First-principles data

SrMgSi (strontium magnesium silicide) (Pnma, no. 62), uniaxial [100] strain of +1%; hybrid DFT (HSE06); longest Mg–neighbour distance in the first coordination sphere: 2.963 Å; mean lateral strain ε_lat: -0.184 %
Li3TaNb2Co3Al3 (Imm2), Imm2 order with 33% unlike pairs; TASK (remark: doubtful); highest spin moment of any atom: 0.000 μ_B
Pb₄Cd₂Se₅Te (P-3m1, no. 164); hybrid DFT (HSE06); calculated direct band gap: 0.895 eV; directional harmonic mean hole mass ⟨1/mh*⟩⁻¹: 0.223 m₀; Voigt–Reuss–Hill shear modulus: 24.90 GPa; E_VRH: 64.72 GPa; c11: 84.07 GPa; c12: 37.79 GPa
Na₂ScTiSe₄ (sodium scandium titanium selenide) (P2/m, no. 10); SevenNet-0 (machine-learned potential); K0: 46 GPa